{"compound": "Sc3MgCu4", "space_group": "R-3m", "method": "r²SCAN", "adsorption energy of F by r2SCAN [eV]": -2.998}
{"compound": "Fe2MnAl", "space_group": "I4/mmm", "system": "(112) surface", "method": "r²SCAN", "adsorption energy of F by r2SCAN [eV]": -1.347}
{"compound": "Mo1 Nb2 Ti1", "space_group": "F4̄3m", "system": "(110) face, slab: large", "method": "r²SCAN", "adsorption energy of F by r2SCAN [eV]": -2.286}
{"compound": "Co5 Ga6 Mn1", "space_group": "Immm", "system": "(123) face", "method": "r²SCAN", "adsorption energy of F by r2SCAN [eV]": -0.74}
{"compound": "B2 Fe1 Mn1", "space_group": "Amm2", "system": "(111) face", "method": "r²SCAN", "adsorption energy of F by r2SCAN [eV]": -0.235}
{"compound": "C4 Hf1 Zr4", "space_group": "I4/m", "system": "(001) face", "method": "r²SCAN", "adsorption energy of F by r2SCAN [eV]": -2.722}
{"compound": "Al3 Mn4", "space_group": "C2/m", "system": "(100) face", "method": "r²SCAN", "adsorption energy of F by r2SCAN [eV]": -1.817}
{"compound": "epsilon-Cu3Sn", "space_group": "Pmmn", "system": "(100) surface, slab: large", "method": "r²SCAN", "adsorption energy of F by r2SCAN [eV]": -0.341}
{"compound": "Hf3 N4 Zr2", "space_group": "C2/m", "system": "(312̄) face", "method": "r²SCAN", "adsorption energy of F by r2SCAN [eV]": -2.44}
{"compound": "Cu3 Ga1", "space_group": "P6₃/mmc", "method": "r²SCAN", "adsorption energy of F by r2SCAN [eV]": -0.383}